Calculated properties

compound & system & theory & remark & result \\
\hline
α-cristobalite SiO2(101) slab bearing 4.9 single silanols (≡Si-OH) per square nanometer of surface & band of the Si-O stretch of OH bonded to Si (mixed with the motion of the slab's own bonds; bend of OH bonded to Si; the higher in wavenumber of 2 such; 2 modes per cell) at the reacting site before the step O-MoCl4* + N2H4 → O-MoCl3(NHNH2)* + HCl (earlier: MoCl5 binds at O-H and loses Cl as HCl), A_cell = 1.6 nm² & r2SCAN+rVV10 & such values missed their lab check in r2SCAN+rVV10 & intensity-weighted average harmonic wavenumber 968 cm-1 \\
β-Si3N4(0001) with surface densities of 6.0 nm⁻² for NH2 and 6.0 nm⁻² for NH & band of the N-H stretch of hydrogen-bonded NH2 bonded to Hf and Si (the lower in wavenumber of 2 such; one mode per cell) at the reacting site before the step N-HfCl2(NH2)* + NH3 → N-HfCl(NH2)2* + HCl (earlier: HfCl4 binds at N-H and loses Cl as HCl, then NH3 replaces the grafted group's Cl with NH2, releasing HCl), A_cell = 1.5 nm² & rev-vdW-DF2 & such values missed their lab check in r2SCAN+rVV10 & harmonic frequency 3077 cm-1 \\
OH-covered monoclinic HfO2(-111) (2.3 terminal OH nm⁻², 2.3 bridging OH nm⁻²) & band of the antisymmetric deformation of CH3 bonded to Al and Hf (the lower in wavenumber of 2 such; one mode per cell) at the reacting site after the step O-H* + AlMe3 → O-AlMe2* + CH4, A_cell = 1.3 nm² & rev-vdW-DF2 & such values missed their lab check in r2SCAN+rVV10; the product may have lower forms & harmonic frequency 1360 cm-1 \\